First-principles data

| Formula | System | Theory | Remark | Result |
|---|---|---|---|---|
| a shorted capacitor of tetragonal (P42/nmc) HfO2 (100) between Si-ended CoSi2(001) electrodes | 8 cation planes thick, clamped to the polar phase's lattice, pseudocubic indices, fourfold axis in the plane along the polar phase's long axis, fluorite-type CoSi2 strained to fit the film, abrupt single-domain model | PBEsol on r²SCAN+rVV10 geometries | not checked against measurements; the electrode is strained by up to 5.6%; the film's middle turned polar | magnitude of the out-of-plane electric field in the film 0.0 MV/cm |
| cleavage of the Ge–Sn bond by aqueous HF<sub>2</sub>⁻ in the GeH<sub>2</sub>(OH)-SnH<sub>3</sub> cluster model of GeSn | reactants plus 3 explicit H2O, etchant conc. 1 M, direct non-adduct route | LC-ωPBE-D3(BJ)/SMD//B3LYP-D4 | this method missed its lab check | relative Gibbs energy of the pre-reactive complex (25 °C, separated reactants as zero) 28.2 kJ/mol; Gibbs energy of the first intermediate relative to the separated reactants (with the bond broken and a new group on the center, 25 °C) 108.6 kJ/mol; G<sub>rel</sub> of the second TS (H transfer and Ge–F bond formation, 25 °C, zero at the isolated reactants) 113.7 kJ/mol; ΔG(IM2) relative to isolated reactants (bond cleaved, new group on central atom, T = 25 °C) 111.4 kJ/mol; ΔG‡ for H transfer via TS3 measured from the separated reactants at 25 °C 120.5 kJ/mol; G(product complex) − G(separated reactants) at 25 °C 19.2 kJ/mol |
| H-terminated Si(001)-(2×1) except at the reaction site | reaction SiH2Cl2(g) → SiH2Cl* + Cl* (dissociative adsorption) at the two atoms of one dimer (bare Ge and bare Ge), surface supercell of 2.36 nm² | r²SCAN+rVV10 | - | zero-point vibrational contribution to the activation energy out of the adsorbed precursor state -0.02 eV; zero-point energy correction to the transition-state energy relative to the separated reactants -0.01 eV; change in zero-point energy on adsorption, before reaction 0.01 eV; zero-point vibrational energy (ZPVE) correction to the reaction energy of the product relative to the separated reactants 0.01 eV |
| Al(CH<sub>3</sub>CH(CH<sub>2</sub>)CH<sub>3</sub>)(Cp)* → Al(Cp)* + CH<sub>3</sub>CH(CH<sub>2</sub>)CH<sub>3</sub>* on Al/Co-terminated CoAl(110) | - | harmonic transition-state theory on RPBE//rev-vdW-DF2 | the program warned about an electronic state; a much lower path may exist | decadic logarithm of the forward rate coefficient in s⁻¹ at 200 °C 0.6; decadic logarithm of the forward rate coefficient in s⁻¹ at 300 °C 3.0; decadic logarithm of the forward rate coefficient in s⁻¹ at 400 °C 4.6 |